Crystal; Symmetry; Case; Functional; Remark; Result; experimental value
monoclinic ordered Mg0.5Cd0.5Hg2P2; C2/m; -; HSE; -; density of states N(E) averaged over approximately E_F ± 0.2 eV 0.097 states/eV per atom; -
tetragonal Ca2SrBaSb2O; I4mm; -; r²SCAN; -; mean atomic volume 29 A^3/atom; -
tetragonal ZrGeO4; P4/nbm; +2% biaxial strain in the (001) plane; GGA-PBEsol; -; "elastic strain energy 10.75 meV/atom; half-trace of the in-plane stress tensor (compression negative) 8.154 GPa"; -
Re3WTe2S2Se4; Pm; -; r²SCAN+rVV10; -; "density ρ 8.840 g/cm³; average nearest-neighbor distance 2.499 Å; lattice constant a 5.984 Å; unit-cell parameter b 3.203 Å; c-axis length 13.52 Å; β (conventional cell) 92.28 °"; -
Ta5Mn3; P4/mmm; -; r²SCAN; -; enthalpy of formation -0.1 eV atom⁻¹; -
tetragonal TaYSrBaO6; I-4; -; r²SCAN; doubtful; conduction-band effective mass 0.86 m_0; -
cubic GeSe2; Pa-3; -; r²SCAN+rVV10; -; calculated band gap 0.0 eV; GeSe2 (amorphous): optical gap = 2.2 eV (optical absorption)
monoclinic Cu2La3Ge4; C2/m; +2.4% uniaxial strain along [100], other dimensions held; r²SCAN; -; "average nearest-neighbor distance 2.668 Å; minimum distance from La to its nearest neighbors 3.219 Å; distance from La to its farthest first-shell neighbor 3.453 Å"; -